Relaxed structures from a DFT study of Ga on Zr's site next to Nb on Zr's site in ZrO2 (P21/c)

They can include metastable forms, forms that only their symmetry keeps from distorting, and reference structures, such as a clean host or a free molecule. Many lattices were held, and may come from another functional. Learned potentials proposed many of the starting structures, and made any amorphous part.

A supercell with the defect (1 Ga, 1 Nb, 96 O and 46 Zr atoms, charge -1, net moment 1 μB), relaxed in HSE06:
144
Lattice="-4.2917 -10.4497 -5.2508 4.2917 -10.4497 5.2508 -11.1685 5.2249 5.2802" pbc="T T T"
Zr -3.391 -10.278 -3.749
O -4.943 -9.108 -2.765
O -4.491 -6.563 -2.488
O -4.515 -11.775 -2.433
O -2.597 -4.308 -1.85
O -2.607 -14.769 -1.834
O -2.61 -9.554 -1.835
O -7.766 -9.529 -1.83
Zr -6.071 -10.672 -1.496
Zr -6.039 -5.429 -1.51
Zr -3.807 -13.285 -1.082
Zr -8.962 -8.052 -1.085
Zr -3.803 -8.072 -1.109
O -2.106 -17.397 -0.789
O -7.277 -12.151 -0.756
O -2.096 -12.153 -0.771
O -12.415 -6.932 -0.762
O -7.253 -6.921 -0.773
O -2.105 -6.935 -0.786
O -0.244 -19.801 -0.207
O -5.374 -14.401 -0.111
O -0.221 -14.424 -0.126
O -10.519 -9.18 -0.111
O -5.375 -9.171 -0.119
O -0.228 -9.181 -0.115
O -10.535 -3.961 -0.106
O -0.226 -3.984 -0.124
O -5.35 -3.93 -0.127
O -10.076 -6.497 0.142
O -4.924 -6.479 0.141
O -4.941 -11.719 0.165
O -3.029 -13.961 0.801
O -8.19 -8.737 0.803
O -3.048 -8.738 0.794
O -13.388 -3.529 0.802
O -8.194 -3.516 0.801
O -3.018 -3.496 0.767
Zr -1.348 -18.09 1.101
Zr -6.506 -12.846 1.126
Zr -1.31 -12.81 1.114
Zr -11.649 -7.622 1.12
Zr -6.486 -7.605 1.116
Zr -1.336 -7.618 1.104
Zr -11.677 -2.396 1.11
Zr -6.486 -2.384 1.108
Zr -1.308 -2.35 1.108
Zr 0.9 -15.459 1.522
Zr -4.229 -15.448 1.534
Zr -9.399 -10.227 1.546
Zr -4.249 -10.224 1.545
Nb 0.921 -10.195 1.535
Zr -9.402 -5.003 1.543
Zr -4.23 -4.975 1.519
Zr 0.911 -4.994 1.518
Zr -4.246 0.224 1.537
O -2.525 -16.587 1.844
O -2.534 -6.117 1.839
O -7.698 -0.897 1.85
O -7.697 -11.355 1.861
O -2.547 -11.356 1.858
O -12.813 -6.128 1.88
O -7.691 -6.123 1.853
O -2.548 -0.9 1.873
O -5.804 -14.335 2.515
O -0.636 -14.314 2.501
O -10.962 -9.107 2.524
O -5.811 -9.103 2.516
O -0.647 -9.116 2.497
O -10.967 -3.878 2.524
O -5.804 -3.878 2.504
O -0.639 -3.874 2.512
O -5.81 1.35 2.51
O -5.359 -17.012 2.761
O -10.515 -11.781 2.778
O -5.368 -11.792 2.782
O -0.191 -11.767 2.756
O -10.494 -6.565 2.776
O -5.361 -6.561 2.779
O -0.213 -6.574 2.756
O -10.523 -1.332 2.774
O -5.368 -1.336 2.766
O -8.623 -14.765 3.423
O -3.467 -14.77 3.424
O 1.661 -9.552 3.361
O -8.63 -9.55 3.431
O -3.474 -9.535 3.424
O -8.629 -4.32 3.428
O -3.465 -4.3 3.408
O -8.642 0.917 3.428
Zr -6.929 -15.904 3.741
Zr -1.762 -10.668 3.731
Zr -6.93 -5.451 3.748
Zr -1.768 -5.443 3.732
Zr -6.951 -0.209 3.74
Zr -12.076 -10.68 3.756
Zr -6.942 -10.686 3.763
Zr -12.066 -5.448 3.763
Zr -12.072 -0.222 3.758
Zr 0.487 -8.072 4.14
Zr -9.882 -13.345 4.161
Zr -4.676 -13.284 4.17
Zr 0.561 -13.228 4.15
Zr -9.828 -8.057 4.178
Zr -4.69 -8.064 4.176
Zr -9.841 -2.835 4.167
Zr -4.685 -2.835 4.168
Zr -9.883 2.448 4.194
O -8.145 -12.176 4.483
O -2.971 -12.152 4.479
O 2.278 -12.09 4.47
O -8.113 -6.945 4.483
O -2.98 -6.919 4.478
O -8.134 -1.714 4.478
O -1.093 -9.172 5.127
O -6.252 -3.96 5.129
O -6.242 -9.191 5.151
O -10.956 -11.766 5.41
O -5.805 -11.731 5.404
O -0.628 -11.708 5.384
O -10.905 -6.504 5.404
O -5.805 -6.505 5.441
O -0.637 -6.487 5.385
O -10.943 -1.28 5.406
O -5.801 -1.271 5.399
O -10.788 3.781 5.597
O -3.902 -8.743 6.047
O 1.239 -8.744 6.031
O -9.062 -8.758 6.058
O -9.108 -3.512 6.062
O -3.919 -3.527 6.051
O -9.02 1.662 6.052
Zr -7.401 -7.582 6.417
Zr -2.204 -7.606 6.361
Zr -7.361 -2.384 6.379
Zr -5.116 -10.211 6.803
Zr -5.148 -5.003 6.821
O -8.563 -11.358 7.115
O -8.662 -6.143 7.091
O -3.428 -6.147 7.122
O -8.566 -0.918 7.126
O -6.678 -3.837 7.735
O -6.674 -9.07 7.779
O -6.348 -6.475 8.112
Ga -7.919 -5.392 8.89
